DFT results

We ran GGA-PBE on Fe3Ni5B4 (space group Pm) and found that its mean interatomic distance between nickel and its 15 nearest neighbouring atoms is 2.483 angstrom and its mean interatomic distance between iron and its 15 nearest neighbouring atoms is 2.484 angstrom.